Computed values

formula & case & theory & remark & result \\
\hline
Ge-O bond breaking by H2O2(aq), without O-O scission, in GeO2 modeled as a Ge(OH)F2-OGe(OH)3 cluster & associative pathway, 3 additional explicit waters, etchant concentration 1 mol/L & ωB97M-V/SMD//B3LYP-D4 & this method missed its lab check & activation free energy at 25 °C (largest rise from the reactants or any earlier minimum) 28.9 kJ mol⁻¹; log10 of the pseudo-first-order Eyring rate constant per bond in s⁻¹ at 25 °C and 1 mol/L etchant 7.7; decimal logarithm of the second-order Eyring rate coefficient per bond in dm³ mol⁻¹ s⁻¹ at 25 °C and infinite dilution 8.0 \\
F⁻-mediated splitting of SiH(OH)2-GeH3 (SiGe model cluster) at its Si–Ge bond under aqueous conditions & associative pathway, 3 additional explicit waters, etchant concentration 1 mol/L & PBE0-D3(BJ)/SMD//B3LYP-D4 & this method missed its lab check; ωB97M-V's barriers for Ge and SiGe are far above those from measured etch rates & activation free energy at 25 °C (largest rise from the reactants or any earlier minimum) 45.7 kJ mol⁻¹; log10 of the pseudo-first-order Eyring rate constant per bond in s⁻¹ at 25 °C and 1 mol/L etchant 4.8 \\
aqueous cleavage of the Ge-O bond of Ge(OH)3-OSiH3 (a cluster model of SiGe's oxide) by two HF & 3 further explicit waters, etchant at 1 mol/L, its parts already together, a second alternative to the lowest path found, associative path & ωB97M-V/C-PCM//B3LYP-D4 & this method missed its lab check & activation free energy at 25 °C (largest rise from the reactants or any earlier minimum) 47.5 kJ mol⁻¹ \\
cleavage of the B–O bond of [B(OH)F2-OSiH3]⁻ (a cluster model for borosilicate glass) by HF2⁻ in water & 3 further explicit waters, etchant at 1 mol/L, an alternative to the lowest path found, dissociative path & LC-ωPBE-D3(BJ)/SMD//B3LYP-D4 & this method missed its lab check; continuum solvation is poor at so high a charge & activation free energy at 25 °C (largest rise from the reactants or any earlier minimum) 106.2 kJ mol⁻¹ \\
hydrolytic cleavage of the Si–H bond in SiH(SiH3)2-H (a cluster representing silicon) in liquid water & no further explicit waters, etchant at 1 mol/L, direct path with no adduct & DLPNO-CCSD(T)/CBS//B3LYP-D4 plus ωB97M-V/SMD solvation & this method missed its lab check & activation free energy at 25 °C (largest rise from the reactants or any earlier minimum) 192.8 kJ mol⁻¹; log10 of the pseudo-first-order Eyring rate constant per bond in s⁻¹ at 25 °C in pure water -21.0 \\
Ga-O bond breaking by HF(aq) in Ga2O3 modeled as a Ga(OH)F(H2O)-OGa(OH)2(H2O) cluster & 3 extra explicit H2O, [etchant] = 1 M, incoming ligand coordinates to the metal first & PBE0-D3(BJ)/SMD//B3LYP-D4 & this method missed its lab check; the metal has fewer neighbors than in many solids, so may react far more easily than its film; the metal may hold too few waters; ωB97M-V's barriers on metals are below measured ones; forms with a further bridge, which can be much lower, were left out & activation free energy at 25 °C (largest rise from the reactants or any earlier minimum) 33.3 kJ mol⁻¹; log10 of the pseudo-first-order Eyring rate constant per bond in s⁻¹ at 25 °C and 1 mol/L etchant 7.0 \\
Hf–N bond cleavage in Hf(OH)3-NHHf(OH)3 (a cluster model of an oxidized hafnium nitride surface) by H3PO4 in aqueous solution & 3 extra explicit H2O, [etchant] = 1 M, incoming ligand coordinates to the metal first & r²SCAN-D4/SMD//B3LYP-D4 & this method missed its lab check; rough, as its top isn't a saddle; the metal has fewer neighbors than in many solids, so may react far more easily than its film; the metal may hold too few waters; ωB97M-V's barriers on metals are below measured ones; forms with a further bridge, which can be much lower, were left out & activation free energy at 25 °C (largest rise from the reactants or any earlier minimum) 65.5 kJ mol⁻¹; log10 of the pseudo-first-order Eyring rate constant per bond in s⁻¹ at 25 °C and 1 mol/L etchant 1.3 \\
Hf–O bond cleavage in Hf(OH)3-OHf(OH)3 (a cluster model of HfO2) by aqueous NH2OH attacking through its O atom & 3 additional explicit water molecules, 1 M etchant, alternative to the lowest pathway found, incoming group binds to the metal first & r²SCAN-D4/SMD//B3LYP-D4 & this method missed its lab check; the metal has fewer neighbors than in many solids, so may react far more easily than its film; the metal may hold too few waters; ωB97M-V's barriers on metals are below measured ones; forms with a further bridge, which can be much lower, were left out & activation free energy at 25 °C (largest rise from the reactants or any earlier minimum) 64.0 kJ mol⁻¹ \\
acid-promoted hydrolysis of the Hf–N linkage in Hf(OH)3-NHHf(OH)3, a molecular model of surface-oxidised hafnium nitride, by H3O⁺ in the aqueous phase & with 3 extra water molecules treated explicitly, 1 mol L⁻¹ etchant, via hydrolysis & PBE0-D3(BJ)/SMD//B3LYP-D4 & this method missed its lab check; rough, as its top isn't a saddle; the metal has fewer neighbors than in many solids, so may react far more easily than its film; the metal may hold too few waters; ωB97M-V's barriers on metals are below measured ones; forms with a further bridge, which can be much lower, were left out & activation free energy at 25 °C (largest rise from the reactants or any earlier minimum) 53.4 kJ mol⁻¹; log10 of the pseudo-first-order Eyring rate constant per bond in s⁻¹ at 25 °C and 1 mol/L etchant 3.4 \\
the aqueous cleavage of the Si-N bond of Si(OH)2-NH in the ring Si(OH)2NH(SiH2NH)2 (a cluster model of silicon nitride) by water (helped by H3PO4) & 3 further explicit waters, etchant at 1 mol/L, an alternative to the lowest path found, associative path & r²SCAN-D4/SMD//B3LYP-D4 & this method missed its lab check; ωB97M-V's Si-N barriers are far below those from measured etch rates & activation free energy at 25 °C (largest rise from the reactants or any earlier minimum) 40.7 kJ mol⁻¹ \\
hydrolytic cleavage of the Si–N bond of SiF2-NH in the cyclic silicon nitride cluster SiF2NH(SiH2NH)2 by aqueous acid (H3O⁺) & microsolvated by 3 additional waters, etchant at 1 mol L⁻¹, second alternative to the lowest-energy path found, associative mechanism & ωB97M-V/SMD//B3LYP-D4 & this method missed its lab check; rough, as a constrained structure stands in for a saddle; ωB97M-V's Si-N barriers are far below those from measured etch rates & activation free energy at 25 °C (largest rise from the reactants or any earlier minimum) 67.5 kJ mol⁻¹ \\
aqueous Si–N hydrolysis of the Si(NH2)2F-NH2 cluster model of SiN_x with water as the attacking species & alternative associative route rather than the lowest found, in neat water with 3 additional explicit waters & LC-ωPBE-D3(BJ)/SMD//B3LYP-D4 & this method missed its lab check; ωB97M-V's Si-N barriers are far below those from measured etch rates & activation free energy at 25 °C (largest rise from the reactants or any earlier minimum) 63.4 kJ mol⁻¹ \\
the aqueous cleavage of the Si-O bond of Si(CH3)2(CH2OC(O)(C(CH3)(=CH2)))-OCH2CH3 by OH⁻ & 3 further explicit waters, etchant at 1 mol/L, associative path & ωB97M-V/C-PCM//B3LYP-D4 & this method missed its lab check & activation free energy at 25 °C (largest rise from the reactants or any earlier minimum) 59.1 kJ mol⁻¹; log10 of the pseudo-first-order Eyring rate constant per bond in s⁻¹ at 25 °C and 1 mol/L etchant 2.4 \\
the aqueous oxidation of the Ge-H bond of Ge(GeH3)F2-H (a cluster model of germanium) by H2O2 & 3 further explicit waters, etchant at 1 mol/L, multistep oxidation & ωB97M-V/C-PCM//B3LYP-D4 & this method missed its lab check; probably too high, as this functional overestimates saddles with a long O-O bond; ωB97M-V's barriers for Ge and SiGe are far above those from measured etch rates & activation free energy at 25 °C (largest rise from the reactants or any earlier minimum) 135.8 kJ mol⁻¹; log10 of the pseudo-first-order Eyring rate constant per bond in s⁻¹ at 25 °C and 1 mol/L etchant -11.0 \\
the aqueous cleavage of the Si-Si bond of SiH(OH)2-SiH3 (a cluster model of silicon) by water & 3 further explicit waters, in pure water, an alternative to the lowest path found, associative path & PBE0-D3(BJ)/SMD//B3LYP-D4 & this method missed its lab check & activation free energy at 25 °C (largest rise from the reactants or any earlier minimum) 94.5 kJ mol⁻¹ \\
the aqueous cleavage of the Si-O bond of SiF2-O in the ring SiF2O(SiH2O)4 (a cluster model of SiO2) by water (helped by H3PO4) & 3 further explicit waters, etchant at 1 mol/L, associative path & PBE0-D3(BJ)/SMD//B3LYP-D4 & this method missed its lab check & activation free energy at 25 °C (largest rise from the reactants or any earlier minimum) 57.6 kJ mol⁻¹; log10 of the pseudo-first-order Eyring rate constant per bond in s⁻¹ at 25 °C and 1 mol/L etchant 2.7 \\
H2PO4⁻-induced splitting of Si(OH)2F-OSi(OH)3 (SiO2 model cluster) at its Si–O bond under aqueous conditions & associative pathway, 3 additional explicit waters, etchant concentration 1 mol/L & PBE0-D3(BJ)/SMD//B3LYP-D4 & this method missed its lab check & activation free energy at 25 °C (largest rise from the reactants or any earlier minimum) 56.1 kJ mol⁻¹; log10 of the pseudo-first-order Eyring rate constant per bond in s⁻¹ at 25 °C and 1 mol/L etchant 3.0 \\
reaction Ga(OH)2(H2O)-OGa(OH)2(H2O) + CH3COOH (aq, Ga-O cleavage, Ga2O3 cluster model) & 3 extra explicit H2O, [etchant] = 1 M, incoming ligand coordinates to the metal first & ωB97M-V/SMD//B3LYP-D4 & this method missed its lab check; the metal has fewer neighbors than in many solids, so may react far more easily than its film; the metal may hold too few waters; ωB97M-V's barriers on metals are below measured ones; forms with a further bridge, which can be much lower, were left out & activation free energy at 25 °C (largest rise from the reactants or any earlier minimum) 45.4 kJ mol⁻¹; log10 of the pseudo-first-order Eyring rate constant per bond in s⁻¹ at 25 °C and 1 mol/L etchant 4.8 \\
HF2⁻ attack in aqueous solution that breaks the Si–Si bond of SiH-Si at a (111)-type corner of a ten-atom silicon cage passivated with hydrogen & associative pathway, 3 additional explicit waters, etchant concentration 1 mol/L & PBE0-D3(BJ)/SMD//B3LYP-D4 & this method missed its lab check; a lower path may exist & activation free energy at 25 °C (largest rise from the reactants or any earlier minimum) 128.3 kJ mol⁻¹; log10 of the pseudo-first-order Eyring rate constant per bond in s⁻¹ at 25 °C and 1 mol/L etchant -9.7 \\
F⁻-induced rupture of the Si–Si bond in the model silicon cluster Si(OH)3-SiH3 in water with NH4⁺ present & microsolvated by 3 additional H2O, c(preassociated etchant) = 1 mol/L, associative path & DLPNO-CCSD(T)/CBS//B3LYP-D4 plus ωB97M-V/SMD solvation & this method missed its lab check & activation free energy at 25 °C (largest rise from the reactants or any earlier minimum) 59.9 kJ mol⁻¹; log10 of the reaction rate per bond in 1/s from the Eyring equation at 25 °C with the preassociated etchant complex at 1 M 2.3 \\
the aqueous cleavage of the Si-O bond of Si(OSiH3)3-OH (a cluster model of SiO2) by water (helped by H3PO4) & 3 further explicit waters, etchant at 1 mol/L, an alternative to the lowest path found, associative path & PBE0-D3(BJ)/SMD//B3LYP-D4 & this method missed its lab check & activation free energy at 25 °C (largest rise from the reactants or any earlier minimum) 73.9 kJ mol⁻¹ \\
H3O⁺-assisted cleavage of the Si–N bond of Si(NH2)2(OH)-N(SiH3)2 (a Si3N4 model cluster) by HF in water & microsolvated by 3 additional H2O, c(preassociated etchant) = 1 mol/L, associative path & LC-ωPBE-D3(BJ)/SMD//B3LYP-D4 & this method missed its lab check; probably overstates the barrier, as another protonated group would leave first; ωB97M-V's Si-N barriers are far below those from measured etch rates & activation free energy at 25 °C (largest rise from the reactants or any earlier minimum) 40.5 kJ mol⁻¹; log10 of the reaction rate per bond in 1/s from the Eyring equation at 25 °C with the preassociated etchant complex at 1 M 5.7 \\
H3O⁺-assisted cleavage of the Si–N bond of Si(NH2)2F-NHSiH3 (a Si3N4 model cluster) by H3PO4 in water & with 3 extra waters treated explicitly, 1 mol L⁻¹ preassembled etchant, via an associative path other than the lowest path identified & ωB97M-V/C-PCM//B3LYP-D4 & this method missed its lab check; ωB97M-V's Si-N barriers are far below those from measured etch rates & activation free energy at 25 °C (largest rise from the reactants or any earlier minimum) 65.2 kJ mol⁻¹ \\
the aqueous cleavage of the Si-Si bond of Si(SiH3)2(OH)-SiH3 (a cluster model of silicon) by HF2⁻ & 6 further explicit waters, etchant at 1 mol/L, associative path & r²SCAN-D4/SMD//B3LYP-D4 & this method missed its lab check & activation free energy at 25 °C (largest rise from the reactants or any earlier minimum) 87.1 kJ mol⁻¹; log10 of the pseudo-first-order Eyring rate constant per bond in s⁻¹ at 25 °C and 1 mol/L etchant -2.5 \\
the aqueous cleavage of the Ga-O bond of Ga(OH)2(H2O)-OZn(OH)(H2O)2 (a cluster model of an oxide of In, Ga, Zn or Sn, such as IGZO or ITO) by acid hydrolysis with H3O⁺ & 3 further explicit waters, etchant at 1 mol/L, hydrolysis & PBE0-D3(BJ)/SMD//B3LYP-D4 & this method missed its lab check; the metal has fewer neighbors than in many solids, so may react far more easily than its film; the metal may hold too few waters; ωB97M-V's barriers on metals are below measured ones; forms with a further bridge, which can be much lower, were left out & activation free energy at 25 °C (largest rise from the reactants or any earlier minimum) 61.5 kJ mol⁻¹; log10 of the pseudo-first-order Eyring rate constant per bond in s⁻¹ at 25 °C and 1 mol/L etchant 2.0 \\
aqueous cleavage of the Ga-O bond of Ga(OH)2(H2O)-OSi(OH)3 (a cluster model of a silicate of Ga) by water & hydrolyzed in pure water, 3 more waters included explicitly & r²SCAN-D4/SMD//B3LYP-D4 & this method missed its lab check; rough, as its top isn't a saddle; the metal has fewer neighbors than in many solids, so may react far more easily than its film; the metal may hold too few waters; ωB97M-V's barriers on metals are below measured ones; forms with a further bridge, which can be much lower, were left out & activation free energy at 25 °C (largest rise from the reactants or any earlier minimum) 32.6 kJ mol⁻¹; log10 of the pseudo-first-order Eyring rate constant per bond in s⁻¹ at 25 °C in pure water 7.1 \\
the aqueous cleavage of the Ge-Si bond of GeH3-SiH3 (a cluster model of SiGe) by water & 3 further explicit waters, in pure water, an alternative to the lowest path found, direct path with no adduct & ωB97M-V/C-PCM//B3LYP-D4 & this method missed its lab check; ωB97M-V's barriers for Ge and SiGe are far above those from measured etch rates & activation free energy at 25 °C (largest rise from the reactants or any earlier minimum) 212.7 kJ mol⁻¹ \\
the aqueous cleavage of the P-O bond of PO(OH)2-OPO(OH)2 (a cluster model of phosphosilicate glass) by HF2⁻ & 3 further explicit waters, etchant at 1 mol/L, an alternative to the lowest path found, associative path & ωB97M-V/SMD//B3LYP-D4 & this method missed its lab check & activation free energy at 25 °C (largest rise from the reactants or any earlier minimum) 89.5 kJ mol⁻¹ \\
the aqueous cleavage of the Si-H bond of SiH(SiH3)2-H (a cluster model of silicon) by F⁻ & 1 further explicit water, etchant at 1 mol/L, associative path & ωB97M-V/SMD//B3LYP-D4 & this method missed its lab check; with so few waters the separated reactants lie too high, so the etchant seems too reactive & activation free energy at 25 °C (largest rise from the reactants or any earlier minimum) 72.1 kJ mol⁻¹; log10 of the pseudo-first-order Eyring rate constant per bond in s⁻¹ at 25 °C and 1 mol/L etchant 0.2; decimal logarithm of the second-order Eyring rate coefficient per bond in dm³ mol⁻¹ s⁻¹ at 25 °C and infinite dilution 0.2 \\
hydrolytic cleavage of the indium–phosphorus bond of the InP model compound In(OH)2(H2O)-PH2 by H2O in an aqueous medium & hydrolyzed in pure water, 3 more waters included explicitly & r²SCAN-D4/SMD//B3LYP-D4 & this method missed its lab check; rough, as its top isn't a saddle; the metal has fewer neighbors than in many solids, so may react far more easily than its film; the metal may hold too few waters; ωB97M-V's barriers on metals are below measured ones & activation free energy at 25 °C (largest rise from the reactants or any earlier minimum) 109.7 kJ mol⁻¹; log10 of the pseudo-first-order Eyring rate constant per bond in s⁻¹ at 25 °C in pure water -6.4 \\
Ti-O bond breaking by HCl(aq) in TiO2 modeled as a Ti(OH)2F-OTi(OH)3 cluster & reactants plus 3 explicit H2O, preformed etchant complex conc. 1 M, incoming group attaches to the metal first & ωB97M-V/SMD//B3LYP-D4 & this method missed its lab check; the metal has fewer neighbors than in many solids, so may react far more easily than its film; the metal may hold too few waters; ωB97M-V's barriers on metals are below measured ones; forms with a further bridge, which can be much lower, were left out & activation free energy at 25 °C (largest rise from the reactants or any earlier minimum) 31.8 kJ mol⁻¹; log10 of the reaction rate per bond in 1/s from the Eyring equation at 25 °C with the preassociated etchant complex at 1 M 7.2 \\
aqueous cleavage of the Si-F bond of Si(SiH3)3-F (a cluster model of silicon after a halogen's etch) by HO2⁻ (keeping its O-O bond) & associative pathway, 3 additional explicit waters, etchant concentration 1 mol/L & DLPNO-CCSD(T)/CBS//B3LYP-D4 plus ωB97M-V/SMD solvation & this method missed its lab check & largest free energy barrier at 25 °C measured from the reactants or any preceding on- or off-pathway minimum 40.2 kJ mol⁻¹; log10 of the pseudo-first-order Eyring rate constant per bond in s⁻¹ at 25 °C and 1 mol/L etchant 5.8 \\